Computed values

- amorphous indium zinc oxide with an atomic In:Zn ratio of 1:5, Zn atom (bonded to 5 O; 2.36 Å from the defect) at an O vacancy holding two H (charge +2; as one H on metal and a hydroxyl; the missing O was bonded to 2 In and 2 Zn; nearest metals Zn at 1.8 Å, In at 2.4 Å, In at 2.4 Å, Zn at 2.8 Å and Zn at 3.6 Å): LAK on r²SCAN geometries (remark: such values missed their lab check; a learned potential made the glass) ⁶⁷Zn NQCC (C_Q) 9.1 MHz
- gas-phase ion-pair formation e⁻ + Mo(MeCp)(CO) → Mo(MeCp)⁻ + CO⁺ + e⁻: CCSD(T)//ωB97X-D3(BJ) (remark: not checked against measurements; some of this molecule's thresholds have a large triples correction; a ground state's spin is unsure) 0 K thermochemical threshold energy 15.26 eV